Computed values

Compound	Space group	Method	Tuned short-range Fock exchange fraction α [%]	Spread Ω of the Wannier function used in the optimal tuning [Å²]
SrCaSi2N4	P21	an optimally tuned hybrid (PBE-based)	24.0	3.10